Calculated properties

* monoclinic La2NpO6(11-1) surface [C2/m, #12], on: cation: DFT (r2SCAN) E_ads (OH, metal/metalloid ion site) 1.22 eV